Computed values

Crystal & System & Functional & Remark & Activation barrier (from the adsorbed state) [eV] & Transition-state energy (relative to the separated reactants) [eV] & Reaction energy (from the separated reactants to the adsorbed products) [eV] & Reaction energy (from the separated reactants to the separated products) [eV] & Desorption energy of the gaseous product [eV] \\
\hline
amorphous SiO2 with 4.1 OH per nm² & reaction C2H2N3* + H2O → triazole + OH* at a full inhibitor layer of 1,2,4-triazole (bound by triazole + OH* → C2H2N3* + H2O; 3.4 per nm²), 1.45 nm² cell & r²SCAN+rVV10 & this method missed its lab check on layers' densities and losses; one patch of a glass that a learned potential made; the slab has a lower form & 0.30 & -0.39 & -1.03 & -0.37 & 0.66 \\